Simulation summary

When La2Ni2ZnB2 in C2/c is calculated with PBE, the formation energy is -0.2 eV/atom.

We ran PBEsol on rhombohedral perovskite potassium metaniobate and found that its lattice constant a is 5.657 Å, its lattice constant c is 6.946 Å, its density is 4.659 g/cm³, its mean distance to the nearest neighbour is 2.072 Å, its shortest distance from Nb to its first shell of neighbours is 1.902 Å and its longest distance from Nb to its first shell of neighbours is 2.111 Å. Measurements on KNbO3 (perovskite type) find a density of 4.62 g/cm³ (X-ray cell volume).

We ran PBEsol on CaSrNb$_{2}$O$_{6}$ in P4/mmm (remark: doubtful) and found that its density of states within about 0.2 eV of the Fermi level is 0.242 states/eV per atom.

We ran PBEsol on cubic LaAlO3 in Pm-3m (+2.25% shear strain between [001] and [110]) and found that its energy relative to the unstrained cell is 2.703 meV/atom and its shear stress is 3.601 GPa.